{"compound": "Zr4Ta4Si3Ge", "space_group": "Amm2, no. 38", "method": "PET-MAD-S 1.6 (machine-learned potential)", "formation energy [eV per atom]": -0.7}
{"compound": "CaIrMnSi2", "space_group": "I-4m2", "method": "MACE-MPA-0 (machine-learned potential)", "formation energy [eV per atom]": -0.7}
{"compound": "GaAlN2", "space_group": "C2/m, no. 12", "method": "DFT (PBEsol)", "formation energy [eV per atom]": -0.9}
{"compound": "MgHg2Zn2Se5", "space_group": "Imm2, no. 44", "method": "DFT-LDA", "formation energy [eV per atom]": -0.6}